Computed values

transition-state theory on r²SCAN+rVV10 gives MoCl5 adsorbed on a full inhibitor layer of trimethoxy(phenyl)silane (bound by SiPh(OMe)3 → SiC8H11O2* + CH3O*; 1.1 per nm²) on clean TiN(100) surface (1.78 nm² supercell) (remark: not checked against measurements; its electronic state is in doubt; with estimated vibrations) a Arrhenius activation energy of molecular desorption (400 °C) of 7.02 eV, a log10 of the prefactor of molecular desorption in s⁻¹ (400 °C) of 19.3, a log10 of the rate constant of molecular desorption in s⁻¹ (250 °C) of -48.3, a log10 of the rate constant of molecular desorption in s⁻¹ (400 °C) of -33.3 and a log10 of the rate constant of molecular desorption in s⁻¹ (550 °C) of -23.7.
transition-state theory on rev-vdW-DF2//r²SCAN+rVV10 predicts that (cyclopentadienyl)tris(dimethylamido)hafnium adsorbed on a full inhibitor layer of bis(dimethylamino)dimethylsilane (bound by SiMe2(NMe2)2 → SiC4H12N* + C2H6N*; 1.3 per nm²), less one molecule per cell, on clean W(110) surface (1.48 nm² supercell) (remark: not checked against measurements; with estimated vibrations) has a Arrhenius activation energy of molecular desorption (250 °C) of 1.88 eV, a log10 of the rate constant of molecular desorption in s⁻¹ (150 °C) of 1.6, a log10 of the rate constant of molecular desorption in s⁻¹ (250 °C) of 5.9 and a log10 of the rate constant of molecular desorption in s⁻¹ (350 °C) of 8.8.
transition-state theory on ωB97M-V//r²SCAN+rVV10 gives H2 adsorbed on a full inhibitor layer of ethanol (bound by EtOH + OH* → C2H5O* + H2O; 4.1 per nm²) on non-crystalline TiO₂ with 4.1 surface OH groups per square nanometer (1.46 nm² supercell) (remark: r2SCAN+rVV10 missed its lab check on layers' densities and losses; one patch of a glass that a learned potential made) a Arrhenius activation energy of molecular desorption (250 °C) of 0.02 eV, a log10 of the rate constant of molecular desorption in s⁻¹ (150 °C) of 12.5, a log10 of the rate constant of molecular desorption in s⁻¹ (250 °C) of 12.5, a log10 of the rate constant of molecular desorption in s⁻¹ (350 °C) of 12.5 and a log10 of the rate constant of molecular desorption in s⁻¹ (450 °C) of 12.5.
transition-state theory on r²SCAN+rVV10 predicts that HfCl4 adsorbed on amorphous Si₃N₄ bearing 4.3 fluorine atoms and 4.3 NH groups per square nanometer (1.16 nm² supercell) (remark: not checked against measurements; one patch of a glass that a learned potential made; the slab has a lower form) has a Arrhenius activation energy of molecular desorption (250 °C) of 0.86 eV, a log10 of the prefactor of molecular desorption in s⁻¹ (250 °C) of 16.8, a log10 of the rate constant of molecular desorption in s⁻¹ (150 °C) of 6.5, a log10 of the rate constant of molecular desorption in s⁻¹ (250 °C) of 8.5, a log10 of the rate constant of molecular desorption in s⁻¹ (350 °C) of 9.8 and a log10 of the rate constant of molecular desorption in s⁻¹ (450 °C) of 10.8.
transition-state theory on r²SCAN+rVV10 predicts that methoxo(methyl)bis(methylcyclopentadienyl)hafnium adsorbed on a full inhibitor layer of trimethoxy(propyl)silane (bound by Si(nPr)(OMe)3 + H* → SiC5H13O2* + CH4O; 2.5 per nm²), less one molecule per cell, on non-crystalline HfO₂ with 6.7 surface OH groups per square nanometer (1.19 nm² supercell) (remark: not checked against measurements; one patch of a glass that a learned potential made; with estimated vibrations) has a Arrhenius activation energy of molecular desorption (250 °C) of 0.99 eV, a log10 of the prefactor of molecular desorption in s⁻¹ (250 °C) of 18.8, a log10 of the rate constant of molecular desorption in s⁻¹ (150 °C) of 6.9, a log10 of the rate constant of molecular desorption in s⁻¹ (250 °C) of 9.2 and a log10 of the rate constant of molecular desorption in s⁻¹ (350 °C) of 10.7.
transition-state theory on optB88-vdW//r²SCAN+rVV10 gives tetrakis(dimethylamido)molybdenum adsorbed on a full inhibitor layer of acetylacetone (enol) (bound by Hacac → C5H7O2* + ½ H2; 3.3 per nm²), less one molecule per cell, on clean Mo(110) surface (1.54 nm² supercell) (remark: not checked against measurements; with estimated vibrations) a Arrhenius activation energy of molecular desorption (250 °C) of 1.01 eV, a log10 of the rate constant of molecular desorption in s⁻¹ (150 °C) of 6.5, a log10 of the rate constant of molecular desorption in s⁻¹ (250 °C) of 8.9 and a log10 of the rate constant of molecular desorption in s⁻¹ (350 °C) of 10.4.
transition-state theory on rev-vdW-DF2//r²SCAN+rVV10 predicts that HCOOH adsorbed on amorphous Al2O3 with 7.2 OH per nm² (1.11 nm² cell) (remark: not checked against measurements; includes a surface proton's move; one patch of a glass that a learned potential made; the slab has a lower form) has a Arrhenius activation energy of molecular desorption (250 °C) of 1.09 eV, a log10 of the rate constant of molecular desorption in s⁻¹ (150 °C) of 4.6, a log10 of the rate constant of molecular desorption in s⁻¹ (250 °C) of 7.1, a log10 of the rate constant of molecular desorption in s⁻¹ (350 °C) of 8.8 and a log10 of the rate constant of molecular desorption in s⁻¹ (450 °C) of 10.0.
transition-state theory on ωB97M-V//r²SCAN+rVV10 predicts that MoO2Cl2 adsorbed on a full inhibitor layer of aniline (bound by aniline + OH* → C6H6N* + H2O; 3.4 per nm²) on non-crystalline SiO₂ with 4.1 surface OH groups per square nanometer (1.45 nm² supercell) (remark: not checked against measurements; one patch of a glass that a learned potential made; the slab has a lower form; with estimated vibrations) has a Arrhenius activation energy of molecular desorption (400 °C) of 0.48 eV, a log10 of the rate constant of molecular desorption in s⁻¹ (250 °C) of 11.7 and a log10 of the rate constant of molecular desorption in s⁻¹ (400 °C) of 12.8.
transition-state theory on r²SCAN+rVV10 gives butanethiol adsorbed on clean Cu(111) surface (0.88 nm² supercell) a Arrhenius activation energy of molecular desorption (250 °C) of 1.06 eV, a log10 of the prefactor of molecular desorption in s⁻¹ (250 °C) of 17.3, a log10 of the rate constant of molecular desorption in s⁻¹ (150 °C) of 4.6, a log10 of the rate constant of molecular desorption in s⁻¹ (250 °C) of 7.0, a log10 of the rate constant of molecular desorption in s⁻¹ (350 °C) of 8.7 and a log10 of the rate constant of molecular desorption in s⁻¹ (450 °C) of 9.8.
transition-state theory on rev-vdW-DF2//r²SCAN+rVV10 gives bis(2,4-dimethylpentadienyl)ruthenium adsorbed on a full inhibitor layer of acetylacetone (enol) (bound by Hacac → C5H7O2* + ½ H2; 2.5 per nm²), less one molecule per cell, on clean Ru(0001) surface (1.57 nm² supercell) (remark: not checked against measurements; with estimated vibrations) a Arrhenius activation energy of molecular desorption (250 °C) of 0.78 eV, a log10 of the rate constant of molecular desorption in s⁻¹ (150 °C) of 9.7, a log10 of the rate constant of molecular desorption in s⁻¹ (250 °C) of 11.5 and a log10 of the rate constant of molecular desorption in s⁻¹ (350 °C) of 12.6.